| compound | space group | functional | volume [Å³/atom] |
|---|---|---|---|
| CdMg2S2Se | #8 | DFT-r2SCAN | 24.6 |